Simulation summary

the gas-phase dissociation ReI3 → ReI2 + I | CCSD(T)//ωB97X-D3(BJ) (remark: not checked against measurements) | bond dissociation energy at 0 K 2.01 eV
reaction SiFI(g) → SiF(g) + I(g) | B2GP-PLYP-D3(BJ)//ωB97X-D3(BJ) (remark: not checked against measurements) | bond dissociation energy at 0 K 3.06 eV
gas-phase dissociation InMe2(NCO) → InMe(NCO) + CH3 | ωB97M-V//ωB97X-D3(BJ) (remark: not checked against measurements) | bond dissociation energy at 0 K 2.72 eV
gas-phase dissociation SeHPh → SeH + Ph | B2GP-PLYP-D3(BJ)//ωB97X-D3(BJ) (remark: not checked against measurements) | bond dissociation energy at 0 K 3.19 eV
unimolecular gas-phase decomposition of RuBr2(CO) to RuBr2 + CO | r2SCAN-D4//ωB97X-D3(BJ) (remark: not checked against measurements) | bond dissociation energy at 0 K 1.79 eV
reaction GaH(NH2)(g) → Ga(NH2)(g) + H(g) | CCSD(T)//ωB97X-D3(BJ) (remark: not checked against measurements) | bond dissociation energy at 0 K 1.28 eV
unimolecular gas-phase decomposition of CH2(SiH3)2 to CH2SiH3 + SiH3, parent molecule: 1,3-disilapropane | CCSD(T)//ωB97X-D3(BJ) (remark: not checked against measurements) | bond dissociation energy at 0 K 3.71 eV
gas-phase dissociation Nb(OMe)2 → Nb(OMe) + OCH3 | r2SCAN-D4//ωB97X-D3(BJ) (remark: not checked against measurements) | bond dissociation energy at 0 K 4.95 eV